## Au grain-boundary diffusion in fcc Rh along the Σ5 (310)[001] symmetric tilt boundary
DFT-PBEsol results
remark: the same calculation in r2SCAN missed its lab check; may depend on the cell's width
activation energy Q for diffusion parallel to [001], incl. any defect formation: 2.01 eV
activation energy Q for diffusion parallel to [1-30], incl. any defect formation: 2.22 eV
change in diffusion activation energy from bulk to boundary (direction of lowest activation energy): -1.80 eV
Q_gb,min − Q_bulk + E_seg: -2.44 eV

## B diffusion along the coincidence interface of Cu(111) with bcc Ta(110), commensurate 14:10 supercell, rotated 10.2°, with Ta strained 3.1%/-2.7%
RPBE results
remark: the same calculation in r2SCAN missed its lab check; an idealized interface
activation energy Q for diffusion parallel to [-101], incl. any defect formation: 1.29 eV
activation energy Q for diffusion parallel to [1-21], incl. any defect formation: 1.29 eV
change in diffusion activation energy from bulk to boundary (direction of lowest activation energy): 0.41 eV
Q_gb,min − Q_bulk + E_seg: -1.39 eV